DFT results

formula & space group & system & functional & remark & result \\
\hline
Sn2SSeTe2 & C2 & C2 order with 50% unlike pairs & DFT (r2SCAN) & doubtful: it includes the strain energy of another functional's geometry & ΔHf -0.22 eV per atom \\
BaPb3S4 & Cmmm & - & AM05 & - & ΘD (elastic) 227.3 K \\
V2MoSi & Ama2 & - & hybrid DFT (HSE06) & doubtful: it includes the strain energy of another functional's geometry & ΔHf -0.58 eV per atom \\
Ti5Co7 & P-3m1 & - & SevenNet-l3i5 (machine-learned potential) & without LO-TO splitting & top zone-centre optical mode 346 1/cm \\
Ca2SnN2 & C2/m & - & DFT-PBEsol & - & ΔHf -0.65 eV per atom \\
ZnSnS2 & Pmmm & - & PET-OMat-S (machine-learned potential) & - & ΔHf -0.41 eV per atom \\
RbLiSe & P4/nmm & +1.2% uniaxial strain along [100] & DFT-PBEsol & - & lowest q = 0 optical phonon frequency ν_opt (minus sign if imaginary) 67.37 1/cm; average ε∞ 4.206; n_avg (long-wavelength limit, mean over directions) 2.051 \\
HfTi4W5 & P4/mmm & - & DFT (LDA) & - & calculated bandgap 0.00 eV \\
C18H12N2O2 & C2 & at 2 GPa & HSE06+D3(BJ) & - & calculated minimum direct band gap 3.620 eV \\
C9H5N & P-1 & +1.5% biaxial strain in the (001) plane & HSE06+D3(BJ) & - & calculated bandgap 3.81 eV \\
PuFe2Si2 & I4/mmm & - & DFT (r2SCAN) & not the ground state; doubtful: it relaxed to a cell whose proportions differ from the given one's by over 8% & calculated bandgap 0.00 eV \\
Sc4Pt3Zn & P4/mmm & -1.6% biaxial strain in the (001) plane & DFT (r2SCAN) & - & unit cell dimension a 3.282 Å; unit cell dimension c 13.11 Å; density 9.768 g/cm^3; mean nearest-neighbour distance 2.829 Å; shortest Sc–X distance (X in the first shell) 2.816 Å; largest Sc–ligand distance in the first coordination shell 3.374 Å \\
Cu2ScIn5P4S4 & I-42m & - & hybrid DFT (HSE06) & - & calculated bandgap 1.51 eV \\
Pt4Pd5 & I4/mmm & - & PET-MAD-S 1.6 (machine-learned potential) & - & atomic volume 15.3 Å³/atom \\
ScCsSe2 & R-3m & - & DFT-PBEsol & - & calculated bandgap 1.17 eV \\
K2CaCd2Te4 & C2/m & - & DFT (r2SCAN) & - & orientationally averaged effective hole mass (harmonic average) 0.593 m0 \\